Simulation summary

Task: estimate the BLYP result for Fe3Mn in Pm-3m (remark: doubtful).
Answer: average DOS within approximately ±0.2 eV of the Fermi level 1.561 states/eV per atom and average vF 3.054 10⁵ m/s

Task: estimate the PBE+U result for V2MnCoAs2 in R3m (-1.5% biaxial strain in the (11-20) plane).
Answer: calculated electronic band gap 0.61 eV